A sheet of As2Se3 [C2/m, No. 12] (number of layers: 1) was studied in HSE06@PBE, where its calculated smallest direct gap equals 1.384 eV. Experiment gives bulk As2Se3 (phase not stated) a smallest direct gap of 2.2 eV (single crystal, optical absorption and photoconduction).
The neutral boron vacancy (V_B) in GaAl2BAs4 [Pmm2, No. 25] (64-atom simulation cell, with respect to the elemental phases) was studied in r2SCAN+D4 (remark: doubtful: it includes the strain energy of another functional's geometry), where its defect formation energy equals 1.88 eV.
Ag5AuCu10 [Immm, No. 71] was studied in PBEsol, where its heat of formation equals 0.07 eV atom⁻¹.
Within HSEsol, a KLiZnTe2(100) slab [I-4m2, No. 119] (slab thickness = 8.7 Å) is found to have a valence band maximum below the vacuum level of 5.05 eV.
a MgYZn(10-10) slab [P-62m, No. 189] (slab thickness = 6.4 Å) was studied in PET-OMAD-S (machine-learned potential), where its surface energy per unit area equals 1.15 J/m^2.
The neutral yttrium vacancy (V_Y) (next to 8 Al, 2 Y and 4 Zn) in Y2ZnAl3 [Fmmm, No. 69] (supercell size: 36 atoms) was studied in r²SCAN, where its density of states within about 0.4 eV of the Fermi energy equals 0.463 states/eV per atom.
A substitutional vanadium impurity at the niobium site (site 1 of 2) in Nb5MoSn2 [P-4m2, No. 115] (with 10% vanadium) was studied in PBEsol, where its density of states within about 0.4 eV of the Fermi energy equals 1.021 states/eV per atom.
Within r²SCAN, an YGaGe(11-20) slab [P3m1, No. 156] (slab thickness = 6.2 Å) (remark: doubtful: the cell's symmetry or starting geometry may have kept it from a lower structure) is found to have a mean nearest-neighbour distance of 2.689 Å, a slab thickness d between the centres of the outermost atoms of 4.689 Å and a shortest interatomic distance of 2.451 Å.
an ordered InAs0.4Sb0.6(11-20) slab [R-3m, No. 166] (slab thickness = 4.1 Å) was studied in r²SCAN, where its density of states within about 0.2 eV of the Fermi energy equals 0.273 states/eV per atom.
The neutral bismuth vacancy (V_Bi) in BaZn2Bi2 [I4/mmm, No. 139] (supercell size: 25 atoms) was studied in r2SCAN+SOC, where its density of states within about 0.4 eV of the Fermi energy equals 0.266 states/eV per atom.
Within r2SCANh, a neutral phosphorus antisite on the arsenic site (P_As) (site 1 of 3) in Ga6PAs5 [R3, No. 146] (supercell size: 24 atoms) is found to have a calculated widest DOS gap near the Fermi level E_F of 1.653 eV and a calculated energy gap between occupied and unoccupied states of 1.653 eV.
Within HSE12s, a Sr2Mg6Zn3(10-10) slab [P-62m, No. 189] (slab thickness = 14.7 Å) (remark: doubtful) is found to have a density of states within about 0.2 eV of the Fermi energy of 0.548 states/eV per atom.
Pd10Sn2TeSe3 [Amm2, No. 38] was studied in r2SCAN+D3(BJ), where its ρ equals 9.384 g cm⁻³, its mean nearest-neighbour distance equals 2.586 Å, its a equals 5.633 Å, its lattice parameter b equals 5.634 Å, its lattice constant c equals 18.58 Å and its average distance between Te and its 4 nearest neighbours equals 2.636 Å.
YPtP [P-6m2, No. 187] was studied in WC, where its density of states within about 0.2 eV of the Fermi energy equals 0.394 states/eV per atom and its Fermi-surface average of v_F equals 5.324 10⁵ m/s.
Within r²SCAN, a neutral Li interstitial in AgS2 [P2/c] (24-atom cell) is found to have a largest displacement of a host atom of 0.224 Å.
A substitutional nickel impurity at the iridium site (Ni_Ir) in Mg3Ir2Cu [C2/m, No. 12] (1/8 substitution) was studied in r²SCAN, where its substitution energy E_sub equals 0.52 eV.